Computed values

* rutile-type chromium(IV) oxide, point defect In_Cr, 1 in every 8 substituted: revPBE near-Fermi-level density of states (DOS, window half-width ≈ 0.4 eV) 0.336 states/eV per atom, M_tot per cell 13 Bohr magnetons, largest atomic spin magnetic moment 2.083 Bohr magnetons
* trigonal intermetallic NbMo2 [P-3m1, No. 164], point defect Ta_Nb, 11.1% Ta-doped: revTPSS near-Fermi-level density of states (DOS, window half-width ≈ 0.4 eV) 0.551 states/eV per atom
* trigonal Ru2Co5Ge2Si2 [P3m1, No. 156], point defect Al_Co (next to 3 Co, 4 Ge, 3 Ru and 1 Si), 20% Al-doped: DFT (PBEsol) near-Fermi-level density of states (DOS, window half-width ≈ 0.4 eV) 0.849 states/eV per atom, DOS spin polarization near EF -25.74 %, M_tot per cell 2.395 Bohr magnetons, largest atomic spin magnetic moment 1.130 Bohr magnetons
* cubic intermetallic BeAlCo2 [Fm-3m, No. 225]: DFT (PBEsol) (remark: doubtful) near-Fermi-level density of states (DOS, window half-width ≈ 0.4 eV) 0.545 states/eV per atom
* tetragonal tungsten rhenium oxide (WReO6) [P4/mmm, No. 123]: r2SCAN meta-GGA near-Fermi-level density of states (DOS, window half-width ≈ 0.4 eV) 0.162 states/eV per atom
* tetragonal intermetallic TiTaAl6 [P4/mmm, No. 123], neutral point defect V_Ti, cell size N_atoms = 32: r2SCAN meta-GGA near-Fermi-level density of states (DOS, window half-width ≈ 0.4 eV) 0.289 states/eV per atom
* orthorhombic niobium molybdenum nitride (Nb3MoN4) [Pmm2, No. 25], neutral point defect V_Mo, cell size N_atoms = 32: DFT (PBE) near-Fermi-level density of states (DOS, window half-width ≈ 0.4 eV) 0.220 states/eV per atom
* tetragonal intermetallic Ta3Al5 [P4/mmm, No. 123]: r2SCAN meta-GGA near-Fermi-level density of states (DOS, window half-width ≈ 0.4 eV) 0.390 states/eV per atom
* Li2AuAlAs2 [R3m], Cd substituting for Li (10-fold site), 12.5% Cd: WC near-Fermi-level density of states (DOS, window half-width ≈ 0.4 eV) 0.157 states/eV per atom
* tetragonal platinum mercury phosphide (Pt5HgP) [P4/mmm, No. 123], point defect Au_Pt (12-fold site), 1 in every 20 substituted: AM05 near-Fermi-level density of states (DOS, window half-width ≈ 0.4 eV) 0.422 states/eV per atom
* tetragonal copper indium selenide (CuIn5Se8) [I-4m2, No. 119], point defect Co_In (6-fold site), 1 in every 10 substituted: r2SCAN meta-GGA near-Fermi-level density of states (DOS, window half-width ≈ 0.4 eV) 0.209 states/eV per atom
* rhombohedral intermetallic NiAu [R-3m, No. 166], neutral point defect Ni_Au, cell size N_atoms = 32: DFT (PBE) (remark: doubtful) near-Fermi-level density of states (DOS, window half-width ≈ 0.4 eV) 1.192 states/eV per atom, DOS spin polarization near EF -55.36 %, M_tot per cell 7.814 Bohr magnetons